Crystal; Space group; Method; Result; experiment
Sb₄Te₃Se₃; Cm; HSE06+D3; E_form -0.20 eV per atom; -
Ta₂AlC MAX phase; -; r2SCAN; "shear modulus μ 129 GPa; tensile modulus 321 GPa"; shear modulus 121 GPa (211 MAX phase), Young's modulus 292 GPa (211 MAX phase)
ScZr₄N₅; I4/m; phonons alone in r2SCAN, at 300 K; "conduction-electron mean free path at room temperature calculated with r2SCAN plus any correction for spin-orbit interaction 6.1 nm; electron-phonon resistivity ρe-ph at room temperature 15.19 μΩ-cm"; -
BaZnGeSe4; Ama2; r2SCAN; "shear modulus μ 16 GPa; tensile modulus 40 GPa"; -